{"compound": "H-covered Ru(0001) (θ = 1 ML, fcc sites)", "system": "C atom (in C12H33HfN4, which has no bond to the surface; bonded to 3 H and N; C-N 1.46 Å) of reacted Hf(NEtMe)4 (turned into C12H33HfN4 (with H from the slab, with no bond to the surface)), at a coverage of 0.63/nm²", "method": "r²SCAN+rVV10", "remark": "other products may be lower", "shortest bond length C-H [Å]": 1.09, "longest bond length C-H [Å]": 1.10, "height above the adsorbate-free surface's top heavy atom [Å]": 4.1}
{"compound": "a-In–Ga–Zn–O with cation ratio In:Ga:Zn = 1:4:1", "system": "Ga atom (bonded to 4 O at 1.79 to 1.87 Å), sample 4, generated by quenching, no defect introduced", "method": "HSE06 on r²SCAN geometries", "remark": "such values missed their lab check; a learned potential made the glass", "quadrupole coupling C_Q of ⁷¹Ga [MHz]": -18.7}
{"compound": "product-side complex on the gas-phase ligand-exchange pathway from Al(C2H5)F2 + Zn(C2H5)2 to Al(C2H5)2F + Zn(C2H5)F", "system": "total electron spin 0", "method": "r²SCAN-D4//ωB97X-D3(BJ)", "remark": "not checked against measurements", "enthalpy at 298 K relative to the separated reactants [kJ/mol]": -100.4}
{"compound": "SiF3-OGa(OH)2(H2O) dissolved in water", "system": "bond at the dash intact, prior to any attack", "method": "ωB97M-V/SMD//B3LYP-D4", "Si-O Wiberg bond order (bond to the leaving group)": 0.90, "intrinsic atomic orbital charge on the central Si [e]": 2.12, "intrinsic atomic orbital charge on the leaving O [e]": -1.02, "HOMO energy [eV]": -11.111, "LUMO energy (may be a diffuse state) [eV]": 0.315}
{"compound": "amorphous-phase In2O3", "system": "O atom (bonded to 4 In; 2.71 Å from the defect) at an O vacancy (charge +2; the missing O was bonded to 4 In; nearest metals In at 2.2 Å, In at 2.6 Å, In at 2.7 Å, In at 2.8 Å and In at 3.6 Å)", "method": "HSE06 on r²SCAN geometries", "remark": "such values missed their lab check; a learned potential made the glass; includes a lasting rearrangement of the glass", "quadrupole coupling C_Q of ¹⁷O [MHz]": 2.88}
{"compound": "α-Si3N4", "system": "Y(Si), 6c site, 4-fold coordinated by nitrogen, average site–N distance 1.74 Å", "method": "DFT-r2SCAN", "remark": "the spin is unsure", "unpaired electrons (charge -3)": 0.0}
{"compound": "AlGaSb2", "space_group": "P-4m2", "system": "Gd(Ga), alloy with ordered site occupancies", "method": "DD-RSH-CAM", "only stable charge [e]": 0.00}
{"compound": "single Ti adatom on 1.5% biaxially tensile-strained W(110)", "method": "RPBE", "remark": "the same calculation in r2SCAN+rVV10 missed its lab check on metal adatoms", "adsorption energy from the free atom (negative if bound) [eV]": -5.051}